DFT results

Crystal & Space group & System & Method & Density of states within about 0.4 eV of the Fermi level [states/eV per atom] & Spin polarisation near the Fermi level [%] & Largest spin moment on one atom [μB] \\
\hline
VSe$_{2}$ & P$\bar{3}$m1 & Sb$_{\mathrm{Se}}$ center, (0001)-oriented, in-plane biaxial strain of +1.5%, 1 of 16 sites doped & PBE+D3(BJ) & 0.663 & 0.84 & 0.912 \\